First-principles data

Task: estimate the PET-MAD-S 1.6 (machine-learned potential) result for B2CS (R3m) (remark: without LO-TO splitting).
Answer: ω_max(Γ) 1058 cm⁻¹

Q: What does PBE+U give for Ta3NbO10 (Pm)?
A: The m_h* (harmonic average over directions) is 1.990 m_e.

Q: What does GFN1-xTB (tight binding) give for 6H-SiC (P6_3mc) ((0001)-plane biaxial strain: +0.5%)?
A: The m_h* (harmonic average over directions) is 0.886 m_e, the strain energy per atom is 0.858 meV atom⁻¹ and the direction-averaged in-plane stress σ_ip (positive for tension) is 2.418 GPa.
In experiments on unstrained SiC (6H, P63mc), the hole mass is 1 m_e (single overall value).

Q: What does DFT-PBE give for IrCo5 (Amm2) (-1% biaxial strain in the (100) plane)?
A: The largest Co–ligand distance in the first coordination shell is 2.599 Å and the strain perpendicular to the (100) plane is 0.638 %.